{"formula": "GeSi3Sr2Zn4", "sg": "#115", "xc": "WC", "cell volume per atom [A^3/atom]": 19.2}
{"formula": "Mo2TiSe6", "sg": "P-31m", "xc": "r²SCAN+rVV10", "formation enthalpy [eV per atom]": -0.75}
{"formula": "Mo3ReS7Se", "sg": "#156", "xc": "r2SCAN", "remark": "doubtful: it includes the strain energy of another functional's geometry", "formation enthalpy [eV per atom]": -0.80}
{"formula": "Au3C6KN6Pd", "sg": "#149", "xc": "r2SCAN", "cell volume per atom [A^3/atom]": 18.4}
{"formula": "Hf3NiPt2Si3", "sg": "#44", "xc": "PBEsol", "cell volume per atom [A^3/atom]": 17.4}
{"formula": "AlCo2Zr", "sg": "#225", "case": "at the lattice parameters of ZrCo2Ga", "xc": "r2SCAN", "computed energy band gap [eV]": 0.00}
{"formula": "TaMo", "sg": "Fd-3m", "xc": "EAM (force field)", "G_VRH [GPa]": 94.09, "VRH Young's modulus [GPa]": 248.3, "C11 [GPa]": 340.6, "C12 [GPa]": 174.0, "C44 [GPa]": 102.0, "Poisson's ratio from the Hill-averaged bulk and shear moduli": 0.320}
{"formula": "Co2Hf3Si5Zr2", "sg": "#25", "xc": "r2SCAN", "cell volume per atom [A^3/atom]": 18.6}
{"formula": "AgCNO", "sg": "#160", "xc": "PET-MAD-S 1.6 (machine-learned potential)", "cell volume per atom [A^3/atom]": 15.1}
{"formula": "TiNbSb", "sg": "I4/mmm", "xc": "MS0", "cell volume per atom [A^3/atom]": 19.3}
{"formula": "As5Ga6Sb", "sg": "#156", "xc": "r2SCAN", "cell volume per atom [A^3/atom]": 23.7}
{"formula": "CrNbPt6", "sg": "#123", "xc": "SevenNet-l3i5 (machine-learned potential)", "formation enthalpy [eV per atom]": -0.42}